DFT results

hexagonal V3Re4N6 (space group P-6m2, hexagonal) | DFT-PBEsol | computed bandgap: 0.00 eV
KNa3Ga4Te8 (space group P21) | hybrid DFT (HSE06) | computed bandgap: 2.41 eV
Sr4AgO4(O2) (space group C2/c) | DFT (r2SCAN) | computed bandgap: 0.83 eV
trigonal Ti6O (space group P-31c, trigonal) | DFT (r2SCAN) | computed bandgap: 0.00 eV
monoclinic Al2Si2O7 (space group C2/m, monoclinic) | DD-RSH-CAM | computed bandgap: 9.52 eV
triclinic Ag2ZnSi4H3I3 (space group P-1, triclinic) | hybrid DFT (HSE06) | computed bandgap: 1.80 eV
tetragonal Ca4P2O (space group I-42d, tetragonal) | hybrid DFT (HSE06) | computed bandgap: 1.79 eV
trigonal Mg3Be2Mo2N6 (space group P-3m1, trigonal) | hybrid DFT (HSE06) | computed bandgap: 1.33 eV
orthorhombic CaZn4O5 (space group Cmc2_1, orthorhombic) | hybrid DFT (HSE06) | computed bandgap: 3.04 eV
triclinic As15Te2S16Br15 (space group P1, triclinic) | HSE06+D3 | computed bandgap: 2.16 eV
monoclinic Li2Sr2ScAlN4 (space group P2_1, monoclinic) | DFT (r2SCAN) | computed bandgap: 2.59 eV
As2Se3 (space group C2) | HSE06+D3 | computed bandgap: 0.94 eV [experimental value: As2Se3 (amorphous): optical gap = 1.7 eV (optical absorption edge)]
monoclinic Ti5Ga2 (space group P2_1/m, monoclinic) | DFT-PBEsol | computed bandgap: 0.00 eV
tetragonal Pb2Bi2Cu2O4TeSe (space group P4/nmm, tetragonal) | hybrid DFT (HSE06) | computed bandgap: 0.27 eV
NbXeF7 (space group P21/c) | hybrid DFT (HSE06) | computed bandgap: 5.24 eV
monoclinic AgMgZnAlTe4 (space group Pc, monoclinic) | hybrid DFT (HSE06) | computed bandgap: 2.52 eV
triclinic zinc iodide (space group P1, triclinic) | hybrid DFT (HSE06) | computed bandgap: 3.45 eV [experimental value: ZnI2 (I41/acd): band gap = 4.75 eV]
Ba6PbCo2W3O18 (space group P-3m1) | hybrid DFT (HSE06) | computed bandgap: 3.32 eV
tetragonal HfTi3Si4O16 (space group P-4m2, tetragonal) | hybrid DFT (HSE06) | computed bandgap: 4.29 eV
tetragonal Li2NdAlO4 (space group I-42m, tetragonal) | hybrid DFT (HSE06) (remark: 4f levels left out) | computed bandgap: 6.36 eV
Cu16Cd7PdSi8Te8S24 (space group Cm) | hybrid DFT (HSE06) | computed bandgap: 0.72 eV
trigonal Ge(SO4)(SeO3) (space group P-3, trigonal) | hybrid DFT (HSE06) | computed bandgap: 4.86 eV
hexagonal SrCe2O4 (space group P6_3/mmc, hexagonal) | DFT (r2SCAN) | computed bandgap: 0.30 eV
hexagonal CsSc16Hf12B6S24 (space group P-6m2, hexagonal) | r2SCAN+rVV10 | computed bandgap: 0.00 eV